Co (P63/mmc), interstitial He, ferromagnetic, under 1 bar of He, if no compound forms
functional: PBEsol on rescaled RPBE geometries
remark: not checked against measurements
common logarithm of the equilibrium He-to-host atom ratio in solid solution at 100 °C: -69.1
common logarithm of the equilibrium He-to-host atom ratio in solid solution at 400 °C: -40.9
common logarithm of the equilibrium He-to-host atom ratio in solid solution at 800 °C: -27.7